We ran DFT (PBEsol) on ordered CuGa0.5Al0.5O2 (space group P-3m1, No. 164) and found that its conduction-band effective mass is 0.54 m₀.

We ran DFT (PBEsol) on In2Te3 (space group P61, No. 169) and found that its volumetric mass density is 5.769 g/cm³, its ⟨dNN⟩ is 2.792 Å, its cell length a is 7.617 Å, its c is 21.05 Å and its avg. NN distance at the Te site (3 neighbors) is 2.888 Å. In the lab, In2Te3 (F-43m) shows a density of 5.75 g/cm³.

When Ni2PdIn3 (space group Cmmm, No. 65) (under biaxial strain of +3% in the (001) plane) is calculated with DFT (PBEsol), the D(E) averaged from about 0.2 eV below to about 0.2 eV above EF is 0.541 states/eV per atom, the total energy per atom referenced to zero strain is 22.27 meV/atom and the avg. in-plane stress (+ = tension) is 6.049 GPa.

When CsMn2P2 (space group I4/mmm, No. 139) (-2.25% equibiaxial strain in (110), other strain components zero) is calculated with DFT (PBE), the magnetization M is 0.73 μB/atom.

We ran PET-OMat-S+D3(BJ) (machine-learned potential) on Ga6Se5S (space group Cm, No. 8) and found that its E_f is -0.58 eV atom⁻¹.

We ran DFT (PBE) on NbReB (space group Fmmm, No. 69) and found that its V/N is 12.6 A^3/atom.

When RbNi3Al8O17 (space group R3m, No. 160) is calculated with PBE+U, the cell length a is 5.688 Å and the c is 35.05 Å.

We ran DFT (PBEsol) on In3N2As (space group Imm2, No. 44) and found that its D(E) averaged from about 0.2 eV below to about 0.2 eV above EF is 0.102 states/eV per atom.

When Pt5TlSi (space group P4/mmm, No. 123) (under biaxial strain of +2.25% in the (001) plane) is calculated with DFT (PBEsol), the V/N is 16.3 A^3/atom.

We ran rSCAN on ordered In0.8Ga0.2Sb0.4As0.6 (space group R3m, No. 160) (remark: doubtful: it includes the strain energy of another functional's geometry) and found that its E_f is -0.31 eV atom⁻¹.

When ordered InAs0.5Sb0.5 (space group P4/mmm, No. 123) is calculated with DFT (PBEsol), the D(E) averaged from about 0.2 eV below to about 0.2 eV above EF is 0.585 states/eV per atom and the mean magnitude of the group velocity on the Fermi surface is 7.933 10⁵ m/s.

We ran DFT (PBEsol) on La2NiAlO6 (space group P4/mmm, No. 123) and found that its D(E) averaged from about 0.2 eV below to about 0.2 eV above EF is 0.100 states/eV per atom and its spin polarization around the Fermi energy is 1.36 %.